Simulation summary

Compound; Space group; System; Method; Remark; Longitudinal speed of sound in a polycrystal [km/s]; Transverse speed of sound in a polycrystal [km/s]; Elastic Debye temperature [K]; lab value
cubic MgHfCu4 intermetallic; F-43m; -; PET-OMAD-S (machine-learned potential); -; 4.711; 2.583; 356.3; -
CaIn5O8; F-43m; -; MACE-MPA-0 (machine-learned potential); -; 5.229; 2.539; 345.8; -
orthorhombic Co3Ga intermetallic; Cmcm; in the unit cell of Co3Si; GGA-PBEsol; -; 6.210; 2.792; 430.5; -
trigonal manganese scandium antimonide (MnScSb2); P-3m1; -; GGA-PBEsol; -; 4.389; 2.498; 296.8; -
A15 Nb; -; -; MACE-MPA-0 (machine-learned potential); -; 4.887; 1.735; 220.9; Nb (Im-3m): longitudinal speed of sound 4.92 km/s (polycrystal, 293 K), transverse speed of sound 2.11 km/s (ultrasonic), Debye temperature 277 K (low-temperature limit)
cubic iron cobalt gallium silicide (Fe4Co8Ga3Si); Pm-3m; -; PET-OMat-S (machine-learned potential); -; 6.040; 3.186; 468.7; -
cubic ordered CuMg0.25Cd0.75Bi; P-43m; -; PET-OMAD-S (machine-learned potential); -; 3.205; 1.584; 189.5; -
cubic Sc2RuPd intermetallic; Fm-3m; -; PET-MAD-S 1.6 (machine-learned potential); -; 5.053; 2.625; 341.6; -
PbMn2F6; P-31m; -; GGA-PBEsol; -; 4.267; 1.979; 267.2; -
cubic CrCu3 intermetallic; Pm-3m; -; PET-OMat-S (machine-learned potential); not the ground state; 4.460; 2.197; 314.7; -
MnSTe; F-43m; -; GGA-PBEsol; -; 4.380; 2.449; 307.4; -
orthorhombic Fe3Co2PtNi2 intermetallic; Fmmm; -; GGA-PBEsol; -; 5.823; 3.134; 462.4; -
cubic potassium barium phosphide (KBaP); F-43m; -; PET-MAD-S 1.6+D3(BJ) (machine-learned potential); -; 3.695; 1.956; 197.0; -
cubic Ga4As3N; Pm-3m; -; GFN1-xTB (tight binding); -; 4.300; 2.181; 280.9; -
orthorhombic Fe2Pd3Ni3 intermetallic; Pmmm; -; GGA-PBEsol; -; 5.714; 3.014; 433.7; -
cubic lithium hafnium rhodium germanide (LiHfRhGe); F-43m; -; PET-OMAD-S (machine-learned potential); -; 4.628; 2.343; 319.4; -